Computed values

[DFT-HSE06] wurtzite AlN containing 33.3 at.% neodymium relative to total cations, stress-free, one quasi-random Al32Nd16N48 cell (remark: the same calculation in r2SCAN+rVV10 missed its lab check): optical permittivity perpendicular to c = 5.44, optical permittivity along c = 5.45